corundum (aluminium oxide), interstitial Fe atom (Feᵢ), total spin moment of 2 μB in the +2 charge state and 3 μB in the +1 charge state, with a metastable structure in the +2 charge state by hybrid DFT (HSE06) (remark: a lower electronic state was found; from an extrapolated curve; such barriers missed their lab check, and real ones can be far lower) => classical hole capture barrier at charge +1 from the configuration coordinate diagram 1.22 eV
monoclinic zirconium oxide (space group P2₁/c), interstitial C atom (Cᵢ), total spin moment of 1 μB in the +3 charge state and 0 μB in the +2 charge state, with a metastable structure in the +3 charge state by hybrid DFT (HSE06) (remark: one charge is never the lowest (negative U); the host also self-traps holes; such barriers missed their lab check, and real ones can be far lower) => classical hole capture barrier at charge +2 from the configuration coordinate diagram 0.01 eV, Eb (Marcus), hole capture, q = +2 0.03 eV